hybrid DFT (HSE06) gives rock-salt PbS (carriers: both) a valence band complexity factor N_v*K* from HSE06 of 3.5, an assured N_v*K* for holes (HSE06) of 3.5 and a smallest HSE06-calculated vertical energy distance from the hole band to the next band near the VB edge of 2.06 eV.
hybrid DFT (HSE06) predicts that LiGaN (P-3m1) has a valence band complexity factor N_v*K* from HSE06 of 8.7, a smallest principal hole effective mass (HSE06) of 0.20 m_0, a largest principal hole effective mass (HSE06) of 7.80 m_0, a smallest HSE06-calculated vertical energy distance from the hole band to the next band near the VB edge of 0.88 eV, an assured N_v*K* for holes (HSE06) of 7.6 and an assured valence-band density of states effective mass at the HSE06 level of 2.07 m_0.
hybrid DFT (HSE06) gives Sr₄Bi₂Te (I-42d) (carriers: both) a valence band complexity factor N_v*K* from HSE06 of 0.8, an assured N_v*K* for holes (HSE06) of 0.8, a smallest HSE06-calculated vertical energy distance from the hole band to the next band near the VB edge of 0.11 eV and a larger of the conduction- and valence-band DOS effective masses from HSE06 of 0.24 m_0.
hybrid DFT (HSE06) predicts that Sm₂O₂Te (I4/mmm) (remark: without spin-orbit coupling) has a valence band complexity factor N_v*K* from HSE06 of 13.5, a smallest principal hole effective mass (HSE06) of 0.32 m_0, a largest principal hole effective mass (HSE06) of 3.63 m_0, a smallest HSE06-calculated vertical energy distance from the hole band to the next band near the VB edge of 1.29 eV, an assured N_v*K* for holes (HSE06) of 13.5 and an assured valence-band density of states effective mass at the HSE06 level of 2.60 m_0.